DFT results

| Crystal | Symmetry | Case | Method | Computed band gap [eV] |
|---|---|---|---|---|
| LiAg2SbS4 | I-4 | - | HSE12s | 2.17 |
| CaF2-type nickel disilicide | - | uniaxial [110] strain of +3% | HSE | 0.00 |